DFT results

At the PBEsol level, As hopping between interstitial positions in InGaZnO4 (P2/m, #10) (with its cations ordered, path: the lowest for long-range travel along one line, charge +3) (remark: a rival form or path lies close; not checked against measurements) shows a lowest eigenvalue of the saddle-point elastic dipole tensor relative to the orientation-averaged ground state (positive for lattice expansion) of -5.1 eV, an intermediate principal value of the saddle-point elastic dipole tensor relative to the orientation-averaged ground state (positive = expansive) of 1.6 eV and a largest principal value of the saddle-point elastic dipole tensor relative to the orientationally averaged ground-state dipole tensor (positive for lattice expansion) of 6.6 eV.
At the HSE06 level, Mg hopping between interstitial positions in zinc-blende GaAs (F-43m, #216) (path: the lowest for long-range travel, charge +2) (remark: a rival form or path lies close; the same calculation in r2SCAN missed its lab check) shows a lowest eigenvalue of the saddle-point elastic dipole tensor relative to the orientation-averaged ground state (positive for lattice expansion) of -1.7 eV, an intermediate principal value of the saddle-point elastic dipole tensor relative to the orientation-averaged ground state (positive = expansive) of 3.1 eV and a largest principal value of the saddle-point elastic dipole tensor relative to the orientationally averaged ground-state dipole tensor (positive for lattice expansion) of 3.1 eV.
According to PBEsol, Ga-vacancy-assisted migration of Ga-site Al in beta-Ga2O3 (C2/m, #12) (path: the lowest for long-range travel along one line, charge -3) (remark: depends on the cell's size; a rival form or path lies close; not checked against measurements) has a lowest eigenvalue of the saddle-point elastic dipole tensor relative to the orientation-averaged ground state (positive for lattice expansion) of -2.5 eV, an intermediate principal value of the saddle-point elastic dipole tensor relative to the orientation-averaged ground state (positive = expansive) of 10.9 eV and a largest principal value of the saddle-point elastic dipole tensor relative to the orientationally averaged ground-state dipole tensor (positive for lattice expansion) of 12.5 eV.
At the PBEsol level, O-vacancy-assisted migration of O-site Cl in c-In2O3 (path: the lowest for long-range travel, charge +3) (remark: a rival form or path lies close; not checked against measurements) shows a lowest eigenvalue of the saddle-point elastic dipole tensor relative to the orientation-averaged ground state (positive for lattice expansion) of -2.8 eV, an intermediate principal value of the saddle-point elastic dipole tensor relative to the orientation-averaged ground state (positive = expansive) of 6.1 eV and a largest principal value of the saddle-point elastic dipole tensor relative to the orientationally averaged ground-state dipole tensor (positive for lattice expansion) of 13.7 eV.